Simulation summary

Task: estimate the r2SCAN result for tetragonal MgTa3Os4 in No. 139.
Answer: net magnetization 0.00 μ_B/atom

Task: estimate the r2SCAN result for rhombohedral Cu3ScSe3 in No. 148.
Answer: net magnetization 0.00 μ_B/atom